Task: estimate the r2SCAN-D4//PBE0-D3(BJ) result for the gas-phase reaction HfCl3(OtBu) → HfCl3(OH) + Me2C=CH2 (remark: not checked against measurements).
Answer: one-step activation enthalpy at 298 K 187.7 kJ/mol

Q: What does CCSD(T)//PBE0-D3(BJ) give for the gas-phase reaction TaF5 + H2 → TaHF4 + HF (remark: not checked against measurements; the saddle lies below the separated products)?
A: The enthalpy of activation at 298 K (one step, relative to separated reactants) is 155.9 kJ/mol.

Q: What does CCSD(T)//ωB97X-D3(BJ) give for the gas-phase abstraction AlCl3 + SiH3 → AlCl2 + SiH3Cl (remark: the same calculation in ωB97M-V missed its lab check on activation energies; the saddle lies below the separated products)?
A: The activation enthalpy at 298 K relative to the separated reactants on the doublet surface is 31.0 kJ/mol.

Task: estimate the CCSD(T)//ωB97X-D3(BJ) result for the gas-phase protolysis SnCl4 + HI → SnCl3I + HCl (remark: the same calculation in ωB97M-V missed its lab check on activation energies; its basis overbinds saddles with such heavy atoms, so the barrier is probably too low).
Answer: activation enthalpy at 298 K relative to the separated reactants on the singlet surface 76.0 kJ/mol

Task: estimate the ωB97M-V//ωB97X-D3(BJ) result for the gas-phase abstraction Ru(EtCp)(dmpd) + CH3 → Ru(cyclo[C(CHCH3)CHCHCHCH])(dmpd) + CH4 (dmpd: 2,4-dimethylpentadienyl) (remark: this method missed its lab check on activation energies).
Answer: activation enthalpy at 298 K relative to the separated reactants on the doublet surface 38.1 kJ/mol

Task: estimate the ωB97M-V//ωB97X-D3(BJ) result for the gas-phase reaction SiCl3(CH2CH2CH3) + Si(OH)(NH2)3 → Si(NH2)3(OSiCl2(CH2CH2CH3)) + HCl (second reactant: a molecular model of a silanol on nitride; surface modeled: silicon nitride) (remark: not checked against measurements; part of the path wasn't followed, so the barrier may be higher).
Answer: activation enthalpy at 298 K relative to the separated reactants on the singlet surface 35.1 kJ/mol

Q: What does PBE0-D3(BJ) give for the gas-phase reaction La(OEt)3 + NH3 → La(NH2)(OEt)2 + EtOH (remark: not checked against measurements; the saddle lies below the separated products; the reactants first form a complex; the barrier from the reactants' complex may be much higher)?
A: The enthalpy of activation at 298 K (one step, relative to separated reactants) is -8.4 kJ/mol and the activation entropy at 298 K and 1 bar for a single step, relative to separated reactants is -158 J/(mol K).

Task: estimate the CCSD(T)//PBE0-D3(BJ) result for the gas-phase reaction Mo(EtCp)2H2 + H2 → Mo(EtCp)H3 + EtCpH (remark: not checked against measurements; the saddle lies below the separated products; the products need a change of spin; oxidative addition wasn't searched).
Answer: enthalpy of activation at 298 K (one step, relative to separated reactants) 293.5 kJ/mol

Q: What does ωB97M(2)//PBE0-D3(BJ) give for the gas-phase reaction HfCl3(NEtMe) → HfHCl3 + MeN=CHMe (remark: not checked against measurements; the saddle lies below the separated products)?
A: The one-step activation enthalpy at 298 K is 176.0 kJ/mol.

Task: estimate the CCSD(T)//ωB97X-D3(BJ) result for the gas-phase reaction H2O + cyclo[CH2SiH2CH2SiH2] → CH3SiH2CH2SiH2OH (second reactant: a molecular model of a carbosilane ring of two Si; surface modeled: a low-k organosilicate) (remark: not checked against measurements).
Answer: activation enthalpy at 298 K relative to the separated reactants on the singlet surface 132.8 kJ/mol

Q: What does CCSD(T)//PBE0-D3(BJ) give for the gas-phase reaction Mg(EtCp)2 + NH3 → Mg(EtCp)(NH2) + EtCpH (remark: not checked against measurements; the saddle lies below the separated products; the barrier from the reactants' complex may be much higher)?
A: The enthalpy of activation at 298 K (one step, relative to separated reactants) is 71.5 kJ/mol.

Q: What does PBE0-D3(BJ) give for the gas-phase reaction Cr(hfac)3 + H2O → Cr(OH)(hfac)2 + Hhfac (hfac: hexafluoroacetylacetonato) (remark: not checked against measurements; the saddle lies below the separated products; the barrier from the reactants' complex may be much higher)?
A: The enthalpy of activation at 298 K (one step, relative to separated reactants) is 99.0 kJ/mol and the activation entropy at 298 K and 1 bar for a single step, relative to separated reactants is -136 J/(mol K).

Task: estimate the ωB97M-V//PBE0-D3(BJ) result for the gas-phase reaction Cu(OtBu) → Cu(OH) + Me2C=CH2 (remark: not checked against measurements; the program warned about an electronic state).
Answer: one-step activation enthalpy at 298 K 237.8 kJ/mol, Δ‡G (one step, 298 K, 1 bar) 237 kJ/mol, Δ‡G (one step, 500 K, 1 bar) 237 kJ/mol and Δ‡G (one step, 700 K, 1 bar) 236 kJ/mol

Task: estimate the r2SCAN-D4//PBE0-D3(BJ) result for the gas-phase reaction HfBr4 + H2S → HfBr3(SH) + HBr (remark: not checked against measurements; the saddle lies below the separated products; the barrier from the reactants' complex may be much higher).
Answer: enthalpy of activation at 298 K (one step, relative to separated reactants) 57.3 kJ/mol

Q: What does ωB97M-V//PBE0-D3(BJ) give for the gas-phase reaction LaH3 + H2O → LaH2(OH) + H2 (remark: not checked against measurements; the reactants first form a complex; the barrier from the reactants' complex may be much higher)?
A: The enthalpy of activation at 298 K (one step, relative to separated reactants) is -95.2 kJ/mol, the ΔG‡ (298 K, 1 bar), one step, relative to separated reactants is -57 kJ/mol, the ΔG‡ (500 K, 1 bar), one step, relative to separated reactants is -31 kJ/mol and the ΔG‡ (700 K, 1 bar), one step, relative to separated reactants is -5 kJ/mol.

Q: What does ωB97M-V//PBE0-D3(BJ) give for the gas-phase reaction InMe2(OMe) → InHMe2 + HCHO (remark: not checked against measurements; the saddle lies below the separated products)?
A: The one-step activation enthalpy at 298 K is 122.7 kJ/mol, the Δ‡G (one step, 298 K, 1 bar) is 126 kJ/mol, the Δ‡G (one step, 500 K, 1 bar) is 128 kJ/mol and the Δ‡G (one step, 700 K, 1 bar) is 129 kJ/mol.

Q: What does PBE0-D3(BJ) give for the gas-phase reaction Ge(OEt)4 + HF → GeF(OEt)3 + EtOH (remark: not checked against measurements; the barrier from the reactants' complex may be much higher)?
A: The enthalpy of activation at 298 K (one step, relative to separated reactants) is 21.1 kJ/mol and the activation entropy at 298 K and 1 bar for a single step, relative to separated reactants is -144 J/(mol K).

Task: estimate the r2SCAN-D4//ωB97X-D3(BJ) result for the gas-phase reaction HfCpCl3 + cyclo[NHSiH2NHSiH2] → Hf(cyclo[NSiH2NHSiH2])Cl3 + CpH (second reactant: a molecular model of a silazane ring of two Si; surface modeled: silicon nitride) (remark: not checked against measurements; a structure keeps a stray imaginary mode).
Answer: activation enthalpy at 298 K relative to the separated reactants on the singlet surface 91.4 kJ/mol

Q: What does PBE0-D3(BJ) give for the gas-phase reaction Al(OiPr)3 + NH3 → Al(NH2)(OiPr)2 + iPrOH (remark: not checked against measurements; the saddle lies below the separated products; the reactants first form a complex; the barrier from the reactants' complex may be much higher)?
A: The enthalpy of activation at 298 K (one step, relative to separated reactants) is -43.0 kJ/mol and the activation entropy at 298 K and 1 bar for a single step, relative to separated reactants is -153 J/(mol K).

Q: What does ωB97M-V//PBE0-D3(BJ) give for the gas-phase reaction Si2Cl6 + NH3 → SiCl3(NH2) + SiHCl3 (remark: not checked against measurements; the barrier from the reactants' complex may be much higher)?
A: The enthalpy of activation at 298 K (one step, relative to separated reactants) is 123.6 kJ/mol, the ΔG‡ (298 K, 1 bar), one step, relative to separated reactants is 163 kJ/mol, the ΔG‡ (500 K, 1 bar), one step, relative to separated reactants is 191 kJ/mol and the ΔG‡ (700 K, 1 bar), one step, relative to separated reactants is 218 kJ/mol.

Q: What does CCSD(T)//PBE0-D3(BJ) give for the gas-phase reaction Cd(OEt)2 → Cd(OH)(OEt) + C2H4 (remark: not checked against measurements)?
A: The one-step activation enthalpy at 298 K is 242.5 kJ/mol.

Task: estimate the ωB97M-V//ωB97X-D3(BJ) result for the protonolysis reaction Ga(CH3)3(g) + HCl(g) → Ga(CH3)2Cl(g) + CH4(g) (remark: this method missed its lab check on activation energies).
Answer: activation enthalpy at 298 K relative to the separated reactants on the singlet surface 17.6 kJ/mol

Q: What does optB88-vdW//PBE0-D3(BJ) give for the gas-phase reaction Ni(Me-amd)2 → Ni(CH3NC(CH3)NCH2) + HMe-amd (HMe-amd: N,N'-dimethylacetamidine, Me-amd: N,N'-dimethylacetamidinate) (remark: the same calculation in ωB97M-V missed its lab check on main-group barriers; the saddle lies below the separated products; a bond opens before this saddle, over an unknown barrier)?
A: The ΔH‡(298 K), single step is 189.2 kJ/mol.

Task: estimate the ωB97M-V//ωB97X-D3(BJ) result for the gas-phase reaction MoF6 + Si(CH3)(OSiH3)3 → Mo(CH3)F5 + SiF(OSiH3)3 (second reactant: a molecular model of a methyl; surface modeled: a low-k organosilicate) (remark: not checked against measurements).
Answer: activation enthalpy at 298 K relative to the separated reactants on the singlet surface 189.5 kJ/mol

Q: What does PBE0-D3(BJ)//ωB97X-D3(BJ) give for the gas-phase formation of Ni(CH2CHCH2)(SiH3) and CH3CHCH2 from Ni(CH2CHCH2)2 and SiH4 by silylation (remark: not checked against measurements; the saddle lies below the separated products)?
A: The activation enthalpy at 298 K relative to the separated reactants on the singlet surface is 53.7 kJ/mol.

Q: What does PBE0-D3(BJ)//ωB97X-D3(BJ) give for the gas-phase silylation Ni(tmeda)Cl2 + Si2H6 → Ni(tmeda)(SiH3)Cl + SiH3Cl (tmeda: tetramethylethylenediamine) (remark: not checked against measurements)?
A: The enthalpy of activation at 298 K (triplet pathway, from separated reactants) is 102.1 kJ/mol.

Task: estimate the CCSD(T)//PBE0-D3(BJ) result for the gas-phase reaction GaCl2(NHEt) → GaCl2(NH2) + C2H4 (remark: not checked against measurements).
Answer: one-step activation enthalpy at 298 K 306.1 kJ/mol

Q: What does PBE0-D3(BJ)//ωB97X-D3(BJ) give for the gas-phase reaction Si(CH3)2(N(CH3)2)2 + HOSiH2OSiH2OH → Si(CH3)2(N(CH3)2)(OSiH2OSiH2OH) + HN(CH3)2 (path: proton relay through the neighboring OH; second reactant: a molecular model of a pair of neighbouring silanols; surface modeled: silica) (remark: not checked against measurements; the direct proton transfer may be lower; a far lower saddle may exist)?
A: The activation enthalpy at 298 K relative to the separated reactants on the singlet surface is 55.5 kJ/mol.

Q: What does ωB97M-V//PBE0-D3(BJ) give for the gas-phase reaction BH2(OtBu) → BH + tBuOH (remark: not checked against measurements; the saddle lies below the separated products)?
A: The one-step activation enthalpy at 298 K is 445.6 kJ/mol, the Δ‡G (one step, 298 K, 1 bar) is 441 kJ/mol, the Δ‡G (one step, 500 K, 1 bar) is 438 kJ/mol and the Δ‡G (one step, 700 K, 1 bar) is 435 kJ/mol.

Q: What does CCSD(T)//PBE0-D3(BJ) give for the gas-phase reaction AlHMe2 + NH3 → AlHMe(NH2) + CH4 (remark: not checked against measurements; the barrier from the reactants' complex may be much higher)?
A: The enthalpy of activation at 298 K (one step, relative to separated reactants) is 19.2 kJ/mol.

Task: estimate the ωB97M-V//ωB97X-D3(BJ) result for the gas-phase reaction RuCp2 + Si(OH)4 → Ru(OSi(OH)3)Cp + CpH (second reactant: a molecular model of a silanol, in a model with no Si-H; surface modeled: silica) (remark: not checked against measurements; the saddle lies below the separated products).
Answer: activation enthalpy at 298 K relative to the separated reactants on the singlet surface 190.0 kJ/mol

Task: estimate the PBE0-D3(BJ) result for the gas-phase reaction SiH2Br2 + NH3 → SiH2Br(NH2) + HBr (remark: not checked against measurements; the saddle lies below the separated products; the barrier from the reactants' complex may be much higher).
Answer: enthalpy of activation at 298 K (one step, relative to separated reactants) 12.9 kJ/mol and activation entropy at 298 K and 1 bar for a single step, relative to separated reactants -151 J/(mol K)